Simulation summary

ScInN2 (R-3m), +3% biaxial strain in the (10-10) plane by PBEsol -> ε$_{⊥}$ (normal to the (10$\bar{1}$0) plane) -1.701 %